DFT results

Ge4LaLiZn4 [P4mm, tetragonal], -3% uniaxial deformation along [110] by DFT-PBEsol -> atomic volume 18.6 A^3/atom
HgCd3S3Se [P3m1] by Stillinger-Weber (force field) (remark: without LO-TO splitting) -> maximum zone-center phonon frequency (no LO-TO splitting) 370 cm⁻¹
HfTiO4 (hafnium titanate) [I-4m2, tetragonal], +1% equibiaxial strain in (001) by rSCAN -> calculated electronic band gap 2.57 eV; vs expt.: HfTiO4 (orthorhombic, Pbcn): optical gap 3.42 eV (film, annealed, indirect allowed transition, XPS Hf:Ti 0.38:0.62, optical absorption)
O7Sb2Sn2 [Fd-3m, cubic] by DFT-PBEsol -> a 10.52 Å, ρ 6.774 g cm⁻³, mean nearest-neighbor separation 2.120 Å
PbSe2Zn [P-6m2, hexagonal] by DFT (LDA) (remark: doubtful: the gap is so narrow that the bands may be crossed or inverted) -> calculated electronic band gap 0.13 eV
Cd4KP3 [R-3m, rhombohedral] by HSEsol -> calculated electronic band gap 0.53 eV
CoFePt [P3m1, trigonal] by PET-OMat-S (machine-learned potential) -> lowest zone-center optical phonon frequency (negative if imaginary) 67.50 cm⁻¹
Ag2Cl5Na3 [C2/m, monoclinic], +1.5% uniaxial deformation along [001] by PET-OMat-S (machine-learned potential) -> atomic volume 22.8 A^3/atom